Nb5W3 (#155) / WC (remark: doubtful: it includes the strain energy of another functional's geometry) / energy of mixing from W and Nb in the Pm-3n structure 48.42 meV/atom